r²SCAN+rVV10 predicts that wurtzite-type Al0.67Sc0.33N with boron substituted on 16.7% of the cation sites ((0001) film, -1% biaxial strain, one Al24Sc16B8N48 SQS) (remark: not checked against measurements) has a lattice parameter a of 3.186 Å and a cell length c of 4.901 Å.